BaNb3Te3 (P21/m) by r2SCAN+rVV10 => orbital-resolved DOS at EF for Ba 5d (eV⁻¹ per Ba atom) 0.11, orbital-resolved DOS at EF for Nb 4d (eV⁻¹ per Nb atom) 0.58, orbital-resolved DOS at EF for Te 5s (eV⁻¹ per Te atom) 0.005, orbital-resolved DOS at EF for Te 5p (eV⁻¹ per Te atom) 0.16
La₂PdAu₃Zn₄ (P4̄m2) by r2SCAN => calculated density 10.1 g/cm3
Ti₄MnCu₃ (P4/mmm) by r2SCAN => formation energy -0.11 eV per atom
InVTe₂O₈ (P2₁/c) by r2SCAN+rVV10 => electric field gradient (EFG) Vzz at indium nuclei -3.59 ×10²¹ V/m², EFG asymmetry parameter η at the In site 0.84, In quadrupolar coupling constant CQ (absolute value) 67.1 MHz, frequency of the uppermost In NQR line 10.5 MHz, electric field gradient (EFG) Vzz at vanadium nuclei 2.68 ×10²¹ V/m², EFG asymmetry parameter η at the V site 0.98
AgAl3 (P-1) by r2SCAN => imaginary dielectric function ε2 (interband only) at 3 eV 13, imaginary dielectric function ε2 (interband only) at 5 eV 2.5
C7NBrF4 (Pna21) by r2SCAN+rVV10 => average C Bader charge 0.55 e, average N Bader charge -1.23 e, average Br Bader charge 0.10 e, average F Bader charge -0.67 e
Ti₄ZnPN₂ (P6̄m2) by r2SCAN => imaginary dielectric function ε2 (interband only) at 3 eV 14, imaginary dielectric function ε2 (interband only) at 5 eV 11
C14H16AlNS2 (P-1) by r2SCAN+rVV10 shifted to the HSE06 gap => refractive index at 589 nm in a direction 41° from the a axis 1.63, refractive index at 589 nm in a direction 48° from the b axis 1.94, RI at 589 nm (22° from the c axis) 2.23
AgBiGeTe3 (Imm2) by r2SCAN+rVV10 => ωp 0.75 eV, √⟨v_F²⟩ 4.42 ×10⁵ m/s, electrical resistivity times electron MFP 438 ×10⁻¹⁶ Ω m², minimum plasma energy ħω_p 0.36 eV, maximum plasma frequency 1.16 eV, best-axis ρλ 202 ×10⁻¹⁶ Ω m²
La₃Zn₂Ga (Cmmm) by r2SCAN => ρ × λ (worst axis) 21.8 ×10⁻¹⁶ Ω m²
In₅GaSn (Imma) by r2SCAN => density of states at the Fermi level with spin-orbit coupling 0.47 per eV per atom
Li₂IrCuH₆ (P3̄m1) by r2SCAN => electron mass m* in the basal (ab) plane 0.54 m_e, effective electron mass in the c direction 0.55 m_e